An O atom (bonded to 3 In; 2.93 Å from the defect) at an O vacancy holding one H (charge +1; as H on metal; the missing O was bonded to 3 In and 1 Ga; nearest metals In at 2.1 Å, In at 2.1 Å, Ga at 2.4 Å, In at 2.6 Å and In at 3.6 Å) in indium gallium oxide (amorphous, 3 In per 1 Ga) was studied in r2SCAN (remark: not checked against measurements; a learned potential made the glass; without the cell's charged background, about 0.2 eV higher per unit of positive charge; with the core hole its sign may differ), where its initial-state contribution to the O 1s binding energy shift from the average over O atoms in the defect-free film equals -0.24 eV and its change in the atom's initial-state O 1s binding energy on introducing the defect equals 0.00 eV.
An O atom (bonded to 2 Ga and 1 Zn; to 2 Ga and 2 Zn without the defect; 2.45 Å from the defect) at an O vacancy holding two H (charge +2; as one H on metal and a hydroxyl; the missing O was bonded to 2 Ga and 2 Zn; nearest metals Ga at 1.7 Å, Ga at 2.3 Å, Zn at 2.4 Å, Zn at 2.5 Å and Ga at 3.5 Å) in gallium zinc oxide (amorphous, 2 Ga per 1 Zn) was studied in r2SCAN (remark: not checked against measurements; a learned potential made the glass; without the cell's charged background, about 0.2 eV higher per unit of positive charge; with the core hole its sign may differ), where its initial-state contribution to the O 1s binding energy shift from the average over O atoms in the defect-free film equals 0.26 eV and its change in the atom's initial-state O 1s binding energy on introducing the defect equals 0.30 eV.
An O atom (bonded to 3 Ga; 3.75 Å from the defect) at an O vacancy (charge 0; the missing O was bonded to 3 Ga; nearest metals Ga at 1.5 Å, Ga at 1.7 Å, Ga at 2.5 Å, Ga at 3.3 Å and Ga at 3.5 Å) in amorphous 1:4:1 indium-gallium-zinc oxide was studied in r2SCAN (remark: not checked against measurements; a learned potential made the glass; with the core hole its sign may differ), where its initial-state contribution to the O 1s binding energy shift from the average over O atoms in the defect-free film equals 0.67 eV and its change in the atom's initial-state O 1s binding energy on introducing the defect equals 0.05 eV.
Within r2SCAN, an O atom (bonded to 1 Ga and 3 Zn; 3.10 Å from the defect) at an O vacancy (charge +2; the missing O was bonded to 1 Ga and 2 Zn; nearest metals Zn at 2.3 Å, Zn at 2.4 Å, Ga at 2.5 Å, Zn at 2.9 Å and Ga at 3.0 Å) in amorphous 1:3:6 indium-gallium-zinc oxide (remark: not checked against measurements; a learned potential made the glass; without the cell's charged background, about 0.2 eV higher per unit of positive charge; with the core hole its sign may differ) is found to have an initial-state contribution to the O 1s binding energy shift from the average over O atoms in the defect-free film of 0.79 eV and a change in the atom's initial-state O 1s binding energy on introducing the defect of 0.34 eV.
An O atom (bonded to 2 Ga and 1 Zn; 3.07 Å from the defect) at an O vacancy holding two H (charge 0; as two H on metals; the missing O was bonded to 2 In, 1 Ga and 1 Zn; nearest metals In at 2.0 Å, In at 2.2 Å, Ga at 2.3 Å, Zn at 2.8 Å and Ga at 3.3 Å) in amorphous 3:1:2 indium-gallium-zinc oxide was studied in r2SCAN (remark: not checked against measurements; a learned potential made the glass; includes a lasting rearrangement of the glass; with the core hole its sign may differ), where its initial-state contribution to the O 1s binding energy shift from the average over O atoms in the defect-free film equals 0.02 eV and its change in the atom's initial-state O 1s binding energy on introducing the defect equals 0.09 eV.
An O atom (bonded to 3 Ga; 2.61 Å from the defect) at interstitial H (charge -1; as H on metal; nearest metals Ga at 1.7 Å, Ga at 1.8 Å, Ga at 2.7 Å, Ga at 3.2 Å and Ga at 3.2 Å) in indium gallium oxide (amorphous, 1 In per 5 Ga) was studied in r2SCAN (remark: not checked against measurements; a learned potential made the glass; usually not the lowest form at this charge; without the cell's charged background, about 0.2 eV higher per unit of positive charge; with the core hole its sign may differ), where its initial-state contribution to the O 1s binding energy shift from the average over O atoms in the defect-free film equals 0.81 eV and its change in the atom's initial-state O 1s binding energy on introducing the defect equals -0.05 eV.
An O atom (bonded to 3 Ga; 2.42 Å from the defect) at an O vacancy with one H 2.9 Å away (charge -1; as H on metal; the missing O was bonded to 3 Ga; the metals nearest to the vacant site are Ga at 1.3 Å, Ga at 1.6 Å, Ga at 2.6 Å, Ga at 3.5 Å and Ga at 3.5 Å) in non-crystalline Ga2O3 was studied in r2SCAN (remark: not checked against measurements; a learned potential made the glass; metals trap two of the electrons; without the cell's charged background, about 0.2 eV higher per unit of positive charge; with the core hole its sign may differ), where its initial-state contribution to the O 1s binding energy shift from the average over O atoms in the defect-free film equals -0.12 eV and its change in the atom's initial-state O 1s binding energy on introducing the defect equals 0.04 eV.
Within r2SCAN, an O atom (bonded to 2 Ga; 3.34 Å from the defect) at interstitial H (charge +1; as a hydroxyl; nearest metals Ga at 2.3 Å, Zn at 2.4 Å, Zn at 2.8 Å, Ga at 3.0 Å and Ga at 3.3 Å) in gallium zinc oxide (amorphous, 5 Ga per 1 Zn) (remark: not checked against measurements; a learned potential made the glass; without the cell's charged background, about 0.2 eV higher per unit of positive charge; with the core hole its sign may differ) is found to have an initial-state contribution to the O 1s binding energy shift from the average over O atoms in the defect-free film of -0.46 eV and a change in the atom's initial-state O 1s binding energy on introducing the defect of 0.15 eV.
Within r2SCAN, an O atom (bonded to 1 Ga and 2 Zn; 3.15 Å from the defect) at an O vacancy (charge +2; the missing O was bonded to 1 Ga and 2 Zn; nearest metals Zn at 2.4 Å, Ga at 2.4 Å, Zn at 3.0 Å, Zn at 3.2 Å and Zn at 3.5 Å) in gallium zinc oxide (amorphous, 1 Ga per 2 Zn) (remark: not checked against measurements; a learned potential made the glass; without the cell's charged background, about 0.2 eV higher per unit of positive charge; with the core hole its sign may differ) is found to have an initial-state contribution to the O 1s binding energy shift from the average over O atoms in the defect-free film of 0.35 eV and a change in the atom's initial-state O 1s binding energy on introducing the defect of 0.26 eV.
Within r2SCAN, an O atom (bonded to 2 In and 2 Zn; 2.77 Å from the defect) at interstitial H (charge +1; as a hydroxyl; nearest metals In at 2.5 Å, In at 2.6 Å, In at 2.7 Å, Ga at 2.7 Å and Zn at 3.0 Å) in amorphous 5:1:6 indium-gallium-zinc oxide (remark: not checked against measurements; a learned potential made the glass; without the cell's charged background, about 0.2 eV higher per unit of positive charge; with the core hole its sign may differ) is found to have an initial-state contribution to the O 1s binding energy shift from the average over O atoms in the defect-free film of 0.04 eV and a change in the atom's initial-state O 1s binding energy on introducing the defect of 0.00 eV.
Within r2SCAN, an O atom (bonded to 3 In and 1 Zn; 3.03 Å from the defect) at interstitial H (charge -1; as a hydroxyl; nearest metals Zn at 2.6 Å, Zn at 2.7 Å, In at 2.7 Å, Ga at 3.0 Å and Zn at 3.2 Å) in amorphous 2:1:2 indium-gallium-zinc oxide (remark: not checked against measurements; a learned potential made the glass; it may ionize in a larger cell; metals trap two of the electrons, and in HSE06 such forms are almost never as stable as charge +1; includes a lasting rearrangement of the glass; without the cell's charged background, about 0.2 eV higher per unit of positive charge; with the core hole its sign may differ) is found to have an initial-state contribution to the O 1s binding energy shift from the average over O atoms in the defect-free film of -0.64 eV and a change in the atom's initial-state O 1s binding energy on introducing the defect of -0.10 eV.
Within r2SCAN, an O atom (bonded to 4 Zn; 3.15 Å from the defect) at interstitial H (charge -1; as H on metal; nearest metals Zn at 1.6 Å, Zn at 1.7 Å, Zn at 3.1 Å, Zn at 3.5 Å and Ga at 3.5 Å) in gallium zinc oxide (amorphous, 1 Ga per 5 Zn) (remark: not checked against measurements; a learned potential made the glass; usually not the lowest form at this charge; includes a lasting rearrangement of the glass; without the cell's charged background, about 0.2 eV higher per unit of positive charge; with the core hole its sign may differ) is found to have an initial-state contribution to the O 1s binding energy shift from the average over O atoms in the defect-free film of 0.34 eV and a change in the atom's initial-state O 1s binding energy on introducing the defect of -0.22 eV.